{"compound": "AlAs (F-43m) with Si on 3.12% of the As sites (6.8×10²⁰ cm⁻³)", "system": "periodic array of neutral dopants, at the undoped r2SCAN lattice, no spin-orbit coupling", "method": "TASK on r²SCAN geometries", "remark": "the same calculation in HSE06 missed its lab check; the mass is rough, as the band is strongly mixed", "hole Drude effective mass [m₀]": 0.559, "bare free-carrier plasmon energy [eV]": 1.30}
{"compound": "gaseous Ti(CH3)3Cl", "method": "ωB97X-D3(BJ)", "μ [D]": 2.11}
{"compound": "the reaction BHF2* → BF2* + H* on Rh(111)", "method": "RPBE//rev-vdW-DF2", "remark": "no saddle, as the path falls straight to the products; a reactant or product has no intact minimum", "apparent activation energy along the proposed path, relative to the reactant in the gas phase [eV]": 0.01}
{"compound": "hydroxylated (101) surface of α-cristobalite SiO2, 4.9 OH nm⁻², all single silanols", "system": "reaction O-Mn(EtCp)* + H2S → O-Mn(SH)* + EtCpH (co-reactant's ligand exchange; following O-H* + Mn(EtCp)2 → O-Mn(EtCp)* + EtCpH; the grafted Mn is bonded to one O and one OH of the surface), 1.63 nm² surface cell", "method": "HSE06-D3(BJ)//r²SCAN+rVV10", "remark": "r2SCAN+rVV10 missed its lab check on barriers", "barrier height referenced to the adsorbed state [eV]": 0.54, "transition-state energy relative to the separated reactants [eV]": -0.02, "E_a,rev (from adsorbed products) [eV]": 0.63, "overall reaction barrier, maximum energy rise from any state to a subsequent state, including product desorption [eV]": 0.82}
{"compound": "H2 adsorbate on a tetragonal WSi2(112) slab with Si termination and a pre-existing O adlayer of 12.1 atoms nm⁻²", "system": "surface cell area 1.24 nm²", "method": "rev-vdW-DF2", "remark": "the surface itself rearranges; may include a further rebuilding of the surface", "H-H bond length of the adsorbed species [Å]": 0.75}
{"compound": "formation of [Ru(C2H8N2)3]³⁺ from [Ru(C2H8N2)2(H2O)2]³⁺ and C2H8N2 in aqueous solution with release of 2 H2O", "system": "ligand, in any protonation state: ethylenediamine", "method": "ωB97M-V/C-PCM//B3LYP-D4 with no outer waters", "remark": "the same calculation in ωB97M-V/SMD missed its lab check", "log10 of the association constant at 25 °C": 23.2}
{"compound": "gas-phase abstraction reaction of Cl atoms with Ti(CH3)Cl3 to give Ti(CH2)Cl3 and HCl", "method": "transition-state theory with Eckart tunneling on PBE0-D3(BJ)//ωB97X-D3(BJ)", "remark": "not checked against measurements", "log10(k_∞/cm³ molecule⁻¹ s⁻¹) at 100 °C": -9.6, "log10(k_∞/cm³ molecule⁻¹ s⁻¹) at 200 °C": -9.8, "log10(k_∞/cm³ molecule⁻¹ s⁻¹) at 300 °C": -10.1, "log10(k_∞/cm³ molecule⁻¹ s⁻¹) at 400 °C": -10.3}
{"compound": "magnesium at the (10-13)[1-210] symmetric tilt grain boundary in hcp ruthenium", "system": "Γ = 1/0.67 atoms/nm²", "method": "RPBE", "remark": "the same calculation in r2SCAN missed its lab check", "E_seg at the most favorable segregation site, relative to a substitutional site in bulk Ru (negative if bound) [eV]": -0.64}
{"compound": "4H-SiC", "space_group": "P63mc", "system": "F on C's site next to Sc on Si's site, in its lowest form at each charge", "method": "HSE", "remark": "not checked against measurements", "Ω_rel at q = 0 [Å3]": 12.5, "slope of the defect formation energy versus biaxial strain in the (001) plane (tensile positive) for charge state 0 [meV/%]": -106, "lowest slope of formation energy vs. tensile strain among defect orientations, uniaxial stress along [100], charge 0 [meV/%]": -77, "maximum ∂E_form/∂ε over orientations, uniaxial tension along [100] with lateral relaxation, charge state 0 [meV/%]": 28}
{"compound": "amorphous Ga-Zn-O with Ga:Zn = 1:5", "system": "Zn atom (bonded to 4 O; 3.75 Å from the defect) at an O vacancy holding one H (charge +1; as H on metal; the missing O was bonded to 1 Ga and 2 Zn; nearest metals Ga at 1.8 Å, Zn at 1.9 Å, Zn at 2.4 Å, Zn at 3.3 Å and Zn at 3.6 Å)", "method": "r²SCAN", "remark": "not checked against measurements; a learned potential made the glass; without the cell's charged background, about 0.2 eV higher per unit of positive charge; with the core hole its sign may differ", "initial-state Zn 1s core-level binding energy shift relative to the Zn average in the defect-free film [eV]": 0.01, "initial-state Zn 1s core-level shift (CLS) from the same atom's binding energy in the pristine structure [eV]": 0.03}
{"compound": "the reaction Al(C2H5)3* → Al(C2H5)2* + C2H5* on Al-terminated γ-TiAl(110) precovered with 2.9 CH3CH(CH3)O per nm²", "system": "1.37 nm² cell", "method": "harmonic transition-state theory on r²SCAN+rVV10//rev-vdW-DF2", "remark": "the same calculation in rev-vdW-DF2 missed its lab check on clean surfaces' barriers; it may split as it lands; the saddle has no imaginary mode on a rigid slab; the slab's lower magnetic state isn't used; may be too fast, as any rise to the separated fragments isn't counted", "log10 k_fwd (s⁻¹) at 200 °C": 10.7, "log10 k_fwd (s⁻¹) at 300 °C": 10.8, "log10 k_fwd (s⁻¹) at 400 °C": 10.9}
{"compound": "amorphous oxide with a metal composition of In:Ga:Zn = 1:3:6", "system": "Ga atom (bonded to 4 O; 3.40 Å from the defect) at an O vacancy holding one H (charge -1; as H on metal; the missing O was bonded to 2 Ga and 2 Zn; nearest metals Zn at 1.8 Å, Zn at 2.2 Å, Ga at 2.7 Å, Ga at 3.1 Å and Ga at 3.4 Å)", "method": "LAK on r²SCAN geometries", "remark": "such values missed their lab check; a learned potential made the glass; it may ionize in a larger cell; metals trap two of the electrons, and in HSE06 such forms are almost never as stable as charge +1", "gallium-71 quadrupolar coupling C_Q [MHz]": -20.8}
{"compound": "vitreous SrTiO3", "system": "reaction Sr-O + NH3 → Sr-NH2 + H-O of one molecule with one Sr-O bond, lowest of all such bonds tested", "method": "rev-vdW-DF2 on r²SCAN+rVV10 geometries", "remark": "barely checked against measurements; a learned potential made the glass; probably about 0.2 eV too low, to judge by coupled cluster on molecules; the search is unsure in glasses with a metal; the attacked bond doesn't fully break", "ΔE‡ (relative to the separated gas molecule and glass) [eV]": 0.35}
{"compound": "gas-phase abstraction Ti(CH3CH(CH3)O)4 + CH3 → Ti(CH3CH(CH3)O)3(CH3C(CH3)O) + CH4", "method": "ωB97M-V//ωB97X-D3(BJ)", "transmission coefficient κ (Eckart tunneling, highest TS, 100 °C)": 3.6, "transmission coefficient κ (Eckart tunneling, highest TS, 200 °C)": 2.2, "transmission coefficient κ (Eckart tunneling, highest TS, 300 °C)": 1.7, "transmission coefficient κ (Eckart tunneling, highest TS, 400 °C)": 1.5}
{"compound": "the reaction CH3CH2CH2CH2* → CH3CH2CH2CH* + H* on Al/Ru-terminated RuAl(110)", "method": "rev-vdW-DF2", "C-H separation at the saddle point for the dissociating bond [Å]": 1.57, "ν_imag of the transition state (magnitude, slab frozen) [1/cm]": 787, "net Bader charge of the adsorbate at the transition state [e]": -0.51, "zero-point energy correction to the forward activation energy [eV]": -0.12}
{"compound": "near-interface interstitial H atom in the pseudomorphic In0.5Ga0.5As-on-InP(001) stack", "system": "1.1 Å into the InP layer from interface 1, coordination 1 P (q = +1) and 2 In (q = -1)", "method": "HISS", "remark": "one site in one model; shallow levels aren't counted; its depth differs with its charge", "stable charge state q for E_F anywhere in the In0.5Ga0.5As band gap [e]": 1}
{"compound": "gaseous BiF5 in the saturated vapor over solid BiF5", "system": "chain structure, space group I4/m, 1 formula unit per primitive cell", "method": "r²SCAN-D4//rev-vdW-DF2", "remark": "the same calculation in rev-vdW-DF2 missed its lab check on differences between like compounds; melting and decomposition are ignored; the crystal's bond lengths may be wrong, to judge by measurements", "vapour-phase mole fraction at the temperature where the vapour pressure reaches 1 Torr": 0.065}
{"compound": "short-circuited Ir(110)/HfO2(001)/Ir(110) capacitor with a polar Pca2_1 film", "system": "8 cation planes thick, fcc Ir strained to fit the film, abrupt single-domain model, polarization counted from cubic fluorite, polarized from bottom to top, with one O moved from the film's outermost layer into the electrode at the top interface, one per 79 Å², neutral cell", "method": "RPBE on r²SCAN+rVV10 geometries", "remark": "the same calculation in r2SCAN+rVV10 missed its lab check; an electrode reconstructed; the defect may be spread over several sites", "E(O moved into electrode) − E(O on its original site) [eV]": 4.11}
{"compound": "reconstructed, unterminated β-Si3N4(0001) slab", "system": "recoil ejection of Si from the surface, initial kinetic energy 19.74 eV on the Si atom 0.66 Å beneath the highest atom (Si-N bonds to the surface: 3), velocity 25° from the outward normal at a random open azimuth, 1.50 nm² cell, 0 K, one trajectory", "method": "r²SCAN molecular dynamics", "change in potential energy ΔU at t = 44.63 fs [eV]": 11.41, "change in potential energy ΔU at t = 58.71 fs [eV]": 11.66, "change in potential energy ΔU at t = 76.83 fs [eV]": 12.60, "change in potential energy ΔU at t = 93.91 fs [eV]": 14.64}
{"compound": "amorphous InGaZnO4 of low density (4.75 g/cm³)", "system": "Zn atom (bonded to 3 O; 3.60 Å from the defect) at an O vacancy with one H 3.0 Å away (charge -1; as H on metal; the missing O was bonded to 2 In and 1 Zn; the metals nearest to the vacant site are In at 1.4 Å, In at 2.4 Å, Zn at 2.6 Å, Ga at 3.1 Å and In at 3.7 Å)", "method": "r²SCAN", "remark": "not checked against measurements; a learned potential made the glass; metals trap two of the electrons, and in HSE06 such forms are almost never as stable as charge +1; without the cell's charged background, about 0.2 eV higher per unit of positive charge; with the core hole its sign may differ", "initial-state Zn 1s core-level binding energy shift relative to the Zn average in the defect-free film [eV]": 0.12, "initial-state Zn 1s core-level shift (CLS) from the same atom's binding energy in the pristine structure [eV]": 0.03}
{"compound": "atomic bromine (one atom) on free-standing perfect graphene", "system": "activated complex for permeation", "method": "RPBE-D3(0) on r²SCAN+rVV10 geometries", "remark": "bonds of the sheet break open", "total spin moment M_s [μB]": 1}
{"compound": "2H-phase WSe2 (P63/mmc) with 6.25% substitution of F for Se (dopant density 2.0×10²¹ cm⁻³)", "system": "bulk layered, fixed cell of the undoped crystal (r2SCAN+rVV10), periodic neutral dopants, mirror-only m site, SOC excluded", "method": "TASK on r²SCAN+rVV10 geometries", "remark": "not checked against measurements; another form is close in energy, and other methods may prefer it", "majority-spin energy shift due to doping of the lowest-lying state of the split conduction band bottom [eV]": -0.125, "spectral weight of the lowest-energy component of the split conduction band edge E_c for majority-spin electrons [%]": 14, "shift ΔE of the second-lowest CBM-derived majority-spin level upon doping [eV]": -0.023, "majority-spin spectral weight of the second-lowest level of the split bottom of the conduction band [%]": 31, "majority-spin ΔE_CB of the third-lowest split conduction band edge level on doping [eV]": 0.067, "majority-spin spectral weight of the third-lowest level of the split bottom of the conduction band [%]": 21}
{"compound": "vitreous Al3O3N", "system": "one N2 molecule, at the minimum-energy site of one simulation cell, centre 2.15 Å from the closest atom of the guest-free glass, closest contact N···Al = 2.36 Å", "method": "r²SCAN on r²SCAN+rVV10 geometries", "remark": "not checked against measurements; a learned potential made the glass; for the intact gas, which may also react with the glass", "gas insertion energy E_ins (w.r.t. the free gas, negative for binding) [eV]": 2.44}
{"compound": "the aqueous cleavage of the Si-O bond of SiF-O at a corner of the prism Si6O9, on the edge between its two triangles, whose other corners bear H (a cluster model of SiO2) by water (helped by H3PO4)", "system": "3 further explicit waters, etchant at 1 mol/L, associative path", "method": "ωB97M-V/SMD//B3LYP-D4", "remark": "this method missed its lab check; the change with temperature is unreliable", "overall free-energy barrier ΔG‡ (80 °C, largest climb from the reactants or any earlier minimum) [kJ/mol]": 83.4, "common logarithm of the transition-state theory (TST) rate per bond per second in 1 molar etchant at 80 °C": 0.5, "overall free-energy barrier ΔG‡ (160 °C, largest climb from the reactants or any earlier minimum) [kJ/mol]": 100.7, "common logarithm of the transition-state theory (TST) rate per bond per second in 1 molar etchant at 160 °C": 0.8}